Calculated properties

| Formula | Space group | System | Method | Remark | Result |
|---|---|---|---|---|---|
| pristine ruthenium (0001) substrate | - | Cl atom (in C2H6ClSi; bonded to Si, and to Ru of the surface) of reacted SiMe2Cl2 (split into C2H6ClSi (on Ru) and Cl (on Ru)), adsorbed at a surface density of 0.99 × 10¹⁴ per cm² | r2SCAN+rVV10 | other products may be lower | d(Cl–Si) 2.24 Å; Cl–Ru bond length to the surface 2.49 Å; vertical position with respect to the top non-H surface atom prior to adsorption 2.5 Å |
| amorphous HfO2 film surface with an areal OH density of 6.7/nm² | - | (cyclopentadienyl)tris(dimethylamido)hafnium adsorbed, supercell area 1.19 nm², p_gas = 10 Pa | transition-state theory on r2SCAN+rVV10 | not checked against measurements; includes a rearrangement of the surface; one patch of a glass that a learned potential made | log10(θ) at adsorption-desorption equilibrium for the intact molecule, 250 °C, reactions ignored -3.6 |
| reaction CH2C(C)CH2* → CH2C(C)CH* + H* on Al-terminated RuAl(100) precovered with 1.9 tmm per nm² | - | 1.07 nm² cell, tmm: trimethylenemethane | RPBE//rev-vdW-DF2 | - | energy barrier for the surface reaction from the adsorbed initial state 1.91 eV; reverse reaction barrier with respect to separately adsorbed products 0.45 eV; change in transition-state energy from the clean surface, with both energies relative to the gas 0.22 eV |
| interstitial oxygen just below the silicon-terminated (110) surface of Mo3Si | - | O: 1.5 at./nm², strongest-binding site ≤ 2.15 Å deep | rev-vdW-DF2 | this method missed its lab check on pure metals | absorption energy E_abs (O from gaseous H2O minus H2, negative values exothermic) 2.10 eV; relative energy (on-surface oxygen taken as zero) 2.79 eV |
| InGaZnO4 (amorphous) | - | Ga atom (neighbours O at 1.89, 1.94, 1.97 and 2.00 Å; H at 1.59 Å; nearest metal Ga at 2.79 Å; 1.59 Å from the defect) at interstitial H (charge -1; as H on metal; nearest metals Ga at 1.6 Å, Zn at 1.8 Å, Ga at 2.9 Å, In at 3.0 Å and Ga at 3.2 Å) | r2SCAN | such values missed their lab check; a learned potential made the glass; usually not the lowest form at this charge | ⁷¹Ga quadrupole coupling constant (C_Q) 24.0 MHz; asymmetry parameter of the nuclear quadrupole interaction 0.66 |
| amorphous phase of ZrSiO4 | - | reaction Zr-O + H2O → Zr-OH + H-O of one molecule with one Zr-O bond, for one 2.09 Å Zr–O bond chosen for its low-energy transition state, attacked Zr coordinated by 5 O, leaving O by 3 Zr, Zr–O–Zr angles 98° and 149° to that bond | r2SCAN+rVV10 | a learned potential made the glass; other bonds change too | ΔZPE of the pre-reaction complex (vs. free molecule + bare glass) 0.14 eV |
| alpha-quartz SiO2 | P3221 | Sn on Si's site next to interstitial H, charge -1, C1 symmetry, local vibrational mode: the 2nd highest of 2, a bend or wag of H across its bond to O, in a phonon gap | r2SCAN | less sure, as it changed much in a smaller cell | kinetic energy distribution (KED) fraction for the H atom in the defect 0.43; fraction of the mode's kinetic energy on one O atom 0.99 Å from the defect H atom 0.26; kinetic energy distribution (KED) fraction for one silicon atom in the vicinity of the defect 0.11; kinetic energy distribution (KED) fraction for one oxygen atom in the vicinity of the defect 0.06; vibration angle of the defect's H atom with respect to the c-axis 89 ° |
| 3C-SiC | F-43m | Ca on Si's site, charge -1, 1 unpaired electron, no free-carrier scattering | HSE06 (partly with r2SCAN force constants) + T-matrix and Boltzmann transport | the same calculation in r2SCAN missed its lab check on dopants that give free carriers; the defect's scattering is probably a little low; leaves out scattering by the defect's spin or reorientation; may not be converged in the phonon mesh; from a small supercell, whose images affect the defect strongly | defect concentration for a 10% reduction in lattice thermal conductivity at 300 K 2.1e+18 cm⁻³; defect concentration for a 50% reduction in lattice thermal conductivity at 300 K 5.4e+19 cm⁻³ |